formula  system  method  remark  result
non-crystalline Ga-Zn oxide of metal composition Ga:Zn = 1:5  O atom (neighbours Ga at 1.85 Å (which has 4 O), Zn at 1.91 Å (3 O), Zn at 1.99 Å (4 O); 3.46 Å from the defect) at an O vacancy holding one H (charge 0; as H on metal; the missing O was bonded to 4 Zn; nearest metals Zn at 1.9 Å, Zn at 1.9 Å, Zn at 2.2 Å, Zn at 2.7 Å and Zn at 2.9 Å)  DFT (r2SCAN)  not checked against measurements; a learned potential made the glass; it may ionize in a larger cell; this form is never the stable one in HSE06  isotropic hyperfine interaction constant of the ¹⁷O nucleus -82.0 MHz; smallest-magnitude principal component of the oxygen-17 hyperfine interaction -68.0 MHz; intermediate-magnitude principal value of the ¹⁷O hyperfine tensor -68.0 MHz; principal value of A(¹⁷O) with the largest magnitude -111 MHz
surface reaction Ta(CH3O)4(NH)* → Ta(CH3O)3(NH)* + CH3O* on the N termination of ε-phase TaN(10-11)  -  RPBE//rev-vdW-DF2  the barrier may be too low, as DFT didn't follow the whole path  activation energy from the adsorbed reactant 0.03 eV
the reaction MoCl5* → MoCl4* + Cl* on Mo(321) precovered with 10.8 H per nm²  1.11 nm² cell  optB88-vdW//rev-vdW-DF2  the same calculation in rev-vdW-DF2 missed its lab check on clean surfaces' barriers; the saddle has no imaginary mode on a rigid slab; the layer rearranges into a higher form than its reference, and a lower one may exist; the clean surface was searched harder than the layer; the clean surface's value is doubtful; further bonds break past the saddle  ΔE_TS relative to the clean surface (gas-phase reference for both) 2.04 eV
Mo diffusion along the Σ9 (114)[1-10] STGB in bcc W  -  DFT (r2SCAN)  this method missed its lab check  total activation energy for diffusion along [1-10] 2.75 eV; total activation energy for diffusion along [22-1] 3.45 eV; activation energy in the easiest direction minus the bulk value -2.67 eV; effective boundary activation energy with segregation, Q_gb + E_seg, minus the bulk activation energy (lowest-Q direction) -2.87 eV
reaction [CH3][N]1[SiH]2[N]([CH3])[C]12[CH3]* → [CH3][N]1[Si]2[N]([CH3])[C]12[CH3]* + H* on Ni/Si-terminated NiSi(010) (axes b < a < c)  -  harmonic transition-state theory on optB88-vdW//rev-vdW-DF2  the same calculation in rev-vdW-DF2 missed its lab check on barriers; a pose with a barely broken bond is lower; it probably has a faster way to split  200 °C forward rate constant, log10(k/s⁻¹) 9.9; 300 °C forward rate constant, log10(k/s⁻¹) 11.1; 400 °C forward rate constant, log10(k/s⁻¹) 11.9
a-InGaZnO (In:Ga:Zn = 1:4:1)  Ga atom (bonded to 5 O; 3.84 Å from the defect) at interstitial H (charge -1; as H on metal; nearest metals Ga at 1.6 Å, Ga at 1.6 Å, Ga at 2.5 Å, Ga at 3.1 Å and Ga at 3.3 Å)  HSE06 on r2SCAN geometries  such values missed their lab check; a learned potential made the glass; usually not the lowest form at this charge; includes a lasting rearrangement of the glass  quadrupole interaction constant C_Q of the ⁷¹Ga nucleus 17.5 MHz
a-InGaZnO (In:Ga:Zn = 2:3:1)  O atom (bonded to 2 Ga and 1 Zn; to 3 Ga and 1 Zn without the defect; 2.84 Å from the defect) at interstitial H (charge -1; as a hydroxyl; nearest metals Ga at 2.3 Å, Zn at 2.5 Å, Zn at 2.8 Å, Ga at 2.9 Å and In at 2.9 Å)  DFT (r2SCAN)  such values missed their lab check; a learned potential made the glass; it may ionize in a larger cell; metals trap two of the electrons, and in HSE06 such forms are almost never as stable as charge +1  ¹⁷O quadrupolar coupling constant C_Q 3.74 MHz; EFG tensor asymmetry 0.53
Si-O bond cleavage in Si(OH)3-OH by H3PO4 in aqueous solution  +1 explicit H2O, [etchant] = 1 M, associative route  ωB97M-V/C-PCM//B3LYP-D4  this method missed its lab check; in ωB97M-V/SMD it lies below a neighboring minimum, so is no barrier from that side  relative Gibbs energy of TS1 (Si-O bond forming and H transfer, 25 °C, separated reactants taken as zero) 44.6 kJ/mol